DFT results

## Ta2Ti2CN [P-3m1]
DFT (r2SCAN) results
resistivity times mean free path, ρλ (along c): 14.39 10⁻¹⁶ Ω m²

## Ca1 Co2 Ge1 P1 [I4mm], on the lattice of SrCo2GeP
DFT (r2SCAN) results
resistivity times mean free path, ρλ (along c): 20.79 10⁻¹⁶ Ω m²